Simulation summary

formula, case, theory, closest bonding distance of adsorbate C to surface Cu [Å], largest change in carbon-carbon bond length on adsorption [Å], largest C-H bond length change upon adsorption [Å]
C2H4 adsorbed on bare Cu2O(111), "coverage 0.81 per nm², intact", r2SCAN+rVV10, 2.02, 0.052, 0.003